First-principles data

Co₄YLu [Immm] by r2SCAN, Reuss's bound at 300 K → Reuss bulk modulus at 300 K by r2SCAN 103.7 GPa
BaCoS₂O₈ [P-3] by r2SCAN+U → density 4.00 g/cm³, energy above competing phases 14 meV/atom
orthorhombic lithium superoxide, (101) facet by r2SCAN → surface energy 0.26 J/m2
Bi₄Ni₄Sc₅NaTe₂ [P3m1] by r2SCAN → net moment 0.00 μB/atom
NiSiB₂O₆ [R-3] by r2SCAN+U → energy of formation -2.47 eV/atom
orthorhombic lanthanum yttrium oxide [Pnma] by HSE06 → computed band gap 6.31 eV
Ir₂KO₄ [P2₁/m], double counting: following, bands: r2scan, kelvin: 600 by r2SCAN+DMFT at 600 K → resistivity's change with a tenth of the assumed scattering rate 38 %, paramagnet's electronic thermal conductivity at 600 K by DMFT 1.6 W/(m K)
Ge₆Sb₃As [Pm] by r2SCAN+rVV10 → shear modulus 23 GPa, Young's modulus 58 GPa
Al₁₄Zn₃Ta₂Ge [P2₁/m] by r2SCAN → net moment 0.00 μB/atom
NiFe₃ [R-3m] by r2SCAN → energy of formation -0.05 eV/atom
Sr2Pt [I4/mcm], (100) surface by r2SCAN → surface energy 0.41 J/m2
In3Ga9O17 [P63/mmc] by r2SCAN+rVV10 → volume 12.5 Å³/atom
Hf₂BiTlB₄O₁₂ [R-3], temperature: 300 by Boltzmann equation in PET-MAD, on a structure that the potential relaxed and DFT didn't → mean lattice thermal conductivity at 300 K by the Boltzmann equation in a learned potential 1.60 W/(m K), lattice thermal conductivity in its best direction at 300 K by the Boltzmann equation in a learned potential 2.12 W/(m K), lattice thermal conductivity in its worst direction at 300 K by the Boltzmann equation in a learned potential 0.56 W/(m K), ratio of the best direction's lattice thermal conductivity to the worst's at 300 K by the Boltzmann equation in a learned potential 3.77, mean lattice thermal conductivity with one isotope of each element at 300 K by the Boltzmann equation in a learned potential 1.62 W/(m K), mean width of the phonons, as a share of their frequency, at 300 K by the Boltzmann equation in a learned potential 3.35 %
titanium dibromide [P6₃/mmc] by HSE06+D3 → net moment 0.00 μB/atom
InRh₂Sc [Fm-3m] by r2SCAN → computed band gap 0.00 eV
La₂CaC₆ [P2₁/c], temperature: 900, bands: hse06, carriers: electrons, doping: 19 by AMSET without the carriers' screening of phonons (r2SCAN's bands fitted to HSE06's, with spin-orbit coupling) → mobility of electrons at 900 K by AMSET 3 cm²/(V s), mobility of electrons at 900 K by AMSET along the second-best axis 3 cm²/(V s), share of polar phonons in the pure crystal's scattering of electrons at 900 K 96 %, rate at which polar phonons scatter electrons in the pure crystal at 900 K 514.3 per ps, mobility with 10¹⁹ electrons per cm³ at 900 K by AMSET 3 cm²/(V s), conductivity with 10¹⁹ electrons per cm³ at 900 K by AMSET 5 S/cm
Bi₂As [Imma] by r2SCAN+rVV10, from the Fermi surface → mean plasma frequency 3.25 eV
Mn₃VDy₄B₁₆ [Pm], double counting: fixed, bands: r2scan, kelvin: 600 by r2SCAN+DMFT at 600 K with a fixed double counting (remark: with mostly assumed scattering) → paramagnet's electronic thermal conductivity at 600 K by DMFT 4.6 W/(m K)
TaRaO₃ [Pm-3m] by r2SCAN → energy of formation -3.03 eV/atom
Sn₃Ge [P-4], temperature: 300, bands: hse06, doping: 20 by Boltzmann transport with scattering in proportion to the density of states (r2SCAN's bands fitted to HSE06's, with spin-orbit coupling) → Seebeck coefficient with 10²⁰ holes per cm³ at 300 K, with scattering in proportion to the density of states 36 μV/K
HgMg₃As₁₆ [C2] by r2SCAN → bulk modulus 49 GPa
ZnRu₄Si₃ [P4/mmm] by r2SCAN → energy of formation -0.54 eV/atom
Ac₂AsI₂ [R-3m] by LDA → volume 37.2 Å³/atom
AgLa₃ [Pm-3m], (310) facet by r2SCAN+rVV10 (remark: perhaps lowered by a distortion) → surface energy 0.86 J/m2